When the (010) surface of TiPtSi2 (space group Pmn21) (5.5 Å film) is calculated with PBE+rVV10L, the density of states within about 0.2 eV of the Fermi energy is 0.804 states/eV per atom. When the (100) surface of NbRuAl2 (space group I-4m2) (7.9 Å film) is calculated with GGA-PBE, the density of states within about 0.2 eV of the Fermi energy is 0.415 states/eV per atom. We ran GGA-PBEsol on CoFe₂Pd (space group P4/mmm, tetragonal) and found that its density of states within about 0.2 eV of the Fermi energy is 0.755 states/eV per atom, its Fermi-surface average of v_F is 3.303 10⁵ m/s, its degree of spin polarisation around E_F is -60.97 % and its largest atomic spin magnetic moment is 2.795 μB. When the (001) surface of CoNi2Si6 (space group Immm) (17.1 Å film) is calculated with r²SCAN, the density of states within about 0.2 eV of the Fermi energy is 0.155 states/eV per atom. When a (1 0 0) slab of ThCr2Si2-type As₂LaPd₂ (6.5 Å thick film) is calculated with WC, the density of states within about 0.2 eV of the Fermi energy is 0.478 states/eV per atom. We ran GGA-PBE on a (0 0 1) slab of GeMgMn (space group P4/nmm, tetragonal) (12.9 Å thick film) and found that its density of states within about 0.2 eV of the Fermi energy is 0.562 states/eV per atom and its largest atomic spin magnetic moment is 2.100 μB. We ran GGA-PBE on a (1 0 0) slab of C₂GeSi₃ (space group I4̄m2, tetragonal) (8.2 Å thick film) and found that its density of states within about 0.2 eV of the Fermi energy is 0.197 states/eV per atom. We ran PBE+D3(BJ) on a nanosheet of HfSe₂Te₂V (space group Pm, monoclinic) (2-layer-thick film) and found that its density of states within about 0.2 eV of the Fermi energy is 0.478 states/eV per atom, its degree of spin polarisation around E_F is 62.42 % and its largest atomic spin magnetic moment is 1.449 μB. When a (10-10) film of LiAg (about 8 Å thick, with Cd for the outermost Li) is calculated with GGA-PBE, the density of states within about 0.2 eV of the Fermi energy is 0.363 states/eV per atom. We ran LDA on a (0 0 1) slab of FeNi₄ (space group Immm, orthorhombic) (6.1 Å thick film) and found that its density of states within about 0.2 eV of the Fermi energy is 1.758 states/eV per atom, its degree of spin polarisation around E_F is -65.25 % and its largest atomic spin magnetic moment is 2.429 μB. We ran GGA-PBEsol on a (101̄0) slab of C14 Al₂Zr (space group P6₃/mmc, hexagonal) (4.6 Å thick film) and found that its density of states within about 0.2 eV of the Fermi energy is 0.888 states/eV per atom. When the (101) surface of CoNiSi4 (space group P4/mmm) (12.3 Å film) is calculated with GGA-PBE, the density of states within about 0.2 eV of the Fermi energy is 0.257 states/eV per atom.